{"compound": "beta-Ga2O3", "space_group": "C2/m", "system": "(100) surface, 18.2 Å film", "method": "revPBE+D3(BJ)", "surface energy [J/m2]": 0.9}
{"compound": "MgPb", "space_group": "C2/m", "system": "(001) surface, 21.4 Å film", "method": "r2SCAN+rVV10", "remark": "doubtful: it includes the strain energy of another functional's geometry", "surface energy [J/m2]": 0.5}
{"compound": "cesium triiodide(010) slab", "space_group": "Pnma", "system": "d_slab = 10.2 Å", "method": "r2SCAN+rVV10", "remark": "doubtful: it includes the strain energy of another functional's geometry", "surface energy [J/m2]": 0.1}
{"compound": "rocksalt hafnium carbide(001) slab", "system": "d_slab = 11.6 Å", "method": "PET-MAD-S 1.6 (machine-learned potential)", "surface energy [J/m2]": 1.8, "experimental value": "HfC (phase not stated): mean surface energy 1.825 J/m² (1773 K, multiphase equilibrium)"}
{"compound": "Si2CGe(11-20) slab", "space_group": "P3m1", "system": "d_slab = 8.5 Å", "method": "MACE-MPA-0 (machine-learned potential)", "surface energy [J/m2]": 0.7}
{"compound": "ordered In0.2Ga0.8As(100) slab", "space_group": "Imm2", "system": "d_slab = 6.2 Å", "method": "PET-OMat-S (machine-learned potential)", "surface energy [J/m2]": 0.5}
{"compound": "sodium niobate(11-20) slab", "space_group": "R3c", "system": "d_slab = 5.5 Å", "method": "GGA-PBEsol", "surface energy [J/m2]": 0.8}
{"compound": "Sc3InAlN5(110) slab", "space_group": "I4mm", "system": "d_slab = 4.5 Å", "method": "GGA-PBEsol", "surface energy [J/m2]": 1.1}
{"compound": "CoNiGeSi", "space_group": "P21", "system": "(100) surface, 13.5 Å film", "method": "PET-OMat-S (machine-learned potential)", "surface energy [J/m2]": 1.1}
{"compound": "chalcopyrite CuGaTe2", "space_group": "I-42d", "system": "(110) surface, 8.6 Å film", "method": "GGA-PBE", "surface energy [J/m2]": 0.3}
{"compound": "Ir2GaPb(11-20) slab", "space_group": "P-6m2", "system": "d_slab = 5.9 Å", "method": "GGA-PBE", "surface energy [J/m2]": 1.2}
{"compound": "ScInN2", "space_group": "R-3m", "system": "(11-20) surface, 14.8 Å film", "method": "r²SCAN", "surface energy [J/m2]": 2.3}
{"compound": "K2MgH2F2", "space_group": "I4/mmm", "system": "(001) surface, 6.6 Å film", "method": "GGA-PBE", "remark": "doubtful: it includes the strain energy of another functional's geometry", "surface energy [J/m2]": 0.1}
{"compound": "lanthanum copper oxytelluride(100) slab", "space_group": "P4/nmm", "system": "d_slab = 4.2 Å", "method": "PET-OMAD-S (machine-learned potential)", "surface energy [J/m2]": 0.4}
{"compound": "AlBNP(11-20) slab", "space_group": "P3m1", "system": "d_slab = 9.5 Å", "method": "r²SCAN", "surface energy [J/m2]": 1.4}
{"compound": "magnesium(0001) slab", "space_group": "R-3m", "system": "d_slab = 13.0 Å", "method": "EAM (force field)", "surface energy [J/m2]": 0.4, "experimental value": "Mg (P63/mmc): mean surface energy 0.79 J/m²"}
{"compound": "Ti2ZrCN2", "space_group": "P3m1", "system": "(11-20) surface, 9.3 Å film", "method": "GGA-PBEsol", "surface energy [J/m2]": 3.1}
{"compound": "O3-sodium cobalt oxide(11-20) slab", "space_group": "R-3m", "system": "d_slab = 8.8 Å", "method": "PW91", "remark": "doubtful: it includes the strain energy of another functional's geometry", "surface energy [J/m2]": 1.6}
{"compound": "HfMoP2(010) slab", "space_group": "Imm2", "system": "d_slab = 5.1 Å", "method": "GGA-PBE", "surface energy [J/m2]": 2.3}
{"compound": "zinc-blende GaSb", "space_group": "F-43m", "system": "(110) surface, 13.0 Å film", "method": "GGA-PBE", "remark": "doubtful: it includes the strain energy of another functional's geometry", "surface energy [J/m2]": 0.5}
{"compound": "ordered Hf0.5Ti0.5O2(010) slab", "space_group": "P21212", "system": "d_slab = 5.1 Å", "method": "r²SCAN", "surface energy [J/m2]": 1.3}
{"compound": "GaAl2Sb3(010) slab", "space_group": "Imm2", "system": "d_slab = 13.1 Å", "method": "r²SCAN", "surface energy [J/m2]": 0.7}
{"compound": "MgZn2O3", "space_group": "Imm2", "system": "(010) surface, 14.7 Å film", "method": "RPBE+U", "remark": "doubtful: it includes the strain energy of another functional's geometry", "surface energy [J/m2]": 0.8}
{"compound": "CuTiO2", "space_group": "R-3m", "system": "(11-20) surface, 5.8 Å film", "method": "GGA-PBE", "surface energy [J/m2]": 1.0}
{"compound": "Ni3Fe(100) slab", "space_group": "Pmmn", "system": "d_slab = 4.1 Å", "method": "GGA-PBE", "surface energy [J/m2]": 2.0}
{"compound": "HfSnO4", "space_group": "Cmmm", "system": "(100) surface, 16.9 Å film", "method": "LDA", "remark": "doubtful: it includes the strain energy of another functional's geometry", "surface energy [J/m2]": 1.3}
{"compound": "HfWN2(11-20) slab", "space_group": "P-6m2", "system": "d_slab = 5.8 Å", "method": "PET-OMAD-S (machine-learned potential)", "surface energy [J/m2]": 2.4}
{"compound": "titanium monosilicide(100) slab", "space_group": "Cmmm", "system": "d_slab = 3.6 Å", "method": "GGA-PBE", "remark": "doubtful: it includes the strain energy of another functional's geometry", "surface energy [J/m2]": 1.6}
{"compound": "MgSiN2", "space_group": "R-3m", "system": "(10-10) surface, 4.9 Å film", "method": "GGA-PBEsol", "surface energy [J/m2]": 2.4}
{"compound": "SrGaAl2As(11-20) slab", "space_group": "P3m1", "system": "d_slab = 8.5 Å", "method": "LDA", "remark": "doubtful: it includes the strain energy of another functional's geometry", "surface energy [J/m2]": 0.7}
{"compound": "MgZnSSe(11-20) slab", "space_group": "P3m1", "system": "d_slab = 16.1 Å", "method": "GGA-PBE", "surface energy [J/m2]": 0.3}
{"compound": "gallium phosphate(100) slab", "space_group": "I-4", "system": "d_slab = 7.4 Å", "method": "r²SCAN", "remark": "doubtful: it includes the strain energy of another functional's geometry", "surface energy [J/m2]": 1.0}